DFT results

According to r2SCAN, VNiSi [Pnma] (-1.2% uniaxial strain along [001]) has a longest Si bond length in the first coordination shell of 2.549 Å and an average transverse strain of 0.381 %.
According to r2SCAN, Y2Al3Si2 [C2/m, no. 12] (-1.2% biaxial strain in the (100) plane) has a longest Si bond length in the first coordination shell of 2.990 Å and a strain perpendicular to the (100) plane of 0.532 %.
At the r2SCAN level, Co2SiGe [Cm] (+1.6% uniaxial strain along [001]) shows a longest Si bond length in the first coordination shell of 2.824 Å and an average transverse strain of -0.494 %.
According to r2SCAN, TiNi2Si6 [Immm] (-1% biaxial strain in the (010) plane) has a longest Si bond length in the first coordination shell of 2.887 Å and a strain perpendicular to the (010) plane of 0.908 %.
At the r2SCAN level, modified spinel zinc silicate shows a longest Si bond length in the first coordination shell of 1.699 Å.
At the HSE06 level, Ag2ZnSiS4 [Pc, no. 7] (+0.5% uniaxial strain along [001]) shows a longest Si bond length in the first coordination shell of 2.135 Å and an average transverse strain of -0.167 %.
At the r2SCAN level, NbW2Ge2Si4 [Fmm2, no. 42] (-0.75% uniaxial strain along [010]) shows a longest Si bond length in the first coordination shell of 2.710 Å and an average transverse strain of 0.146 %.
At the r²SCAN+D3(BJ) level, CuSiO3 [Pmma] (remark: not the ground state) shows a longest Si bond length in the first coordination shell of 1.663 Å.
According to r2SCAN, Ag2ZnSiO4 [Pc, no. 7] (-1.6% biaxial strain in the (001) plane) has a longest Si bond length in the first coordination shell of 1.640 Å and a strain perpendicular to the (001) plane of 2.002 %.
According to r2SCAN, HfNb2Pd15Si3 [Cmmm, no. 65] (-1.6% uniaxial strain along [010]) has a longest Si bond length in the first coordination shell of 2.450 Å and an average transverse strain of 0.500 %.
At the HSE06 level, CuAg3Hg2Si2S8 [P1, no. 1] shows a longest Si bond length in the first coordination shell of 2.151 Å.
According to r2SCAN, ordered Co3Si0.5Ge1.5 [Cm, no. 8] (-2.4% uniaxial strain along [001]) has a longest Si bond length in the first coordination shell of 2.475 Å and an average transverse strain of 0.755 %.